First-principles data

Rh2Si [Pnma], randomly distributed Si vacancies, concentration 19% on the silicon sublattice, 6.2 per 100 sites overall
functional: r²SCAN on PBEsol geometries
remark: the perfect host distorts too
approximate relative contribution of silicon to the PDOS at E_F: 1 %
approximate relative contribution of rhodium to the PDOS at E_F: 99 %

SiH3OH* fragmentation step giving SiH3* + OH* on an Mo(321) slab
functional: optB88-vdW//rev-vdW-DF2
remark: the same calculation in rev-vdW-DF2 missed its lab check; it probably has a faster way to split
transition-state energy relative to the adsorbed reactant: 0.27 eV
energy of the activated complex relative to the reactant in the gas phase: -1.98 eV

O-precovered Ru(0001) (7.9 O per nm²) with adsorbed NH2, A = 1.02 nm²
functional: rev-vdW-DF2
smallest bond length between N of the adsorbate and Ru of the surface: 2.08 Å
longest N-H bond length in the adsorbate: 1.03 Å

an As dangling bond (backed by one As, one Ga and one In) with added Cl near the interface of Al2O3 on As-terminated In0.5Ga0.5As(001), 0.9 Å into the In0.5Ga0.5As from interface 1, the upper As-terminated (001) face of In0.5Ga0.5As against Al2O3
functional: HISS
remark: one site in one model; a lower structure may be missing; the passivant doesn't stay bonded at the defect; the defect moves or rebonds away from this site; the same calculation in HSE06 missed its lab check
ε(-1/-2) − E_VBM, In0.5Ga0.5As: 0.58 eV